First-principles data

When PtRuMoV [Pmmm, #47] is calculated with r2SCAN meta-GGA, the ε2^inter(3 eV) is 27 and the ε2^inter(5 eV) is 8.8.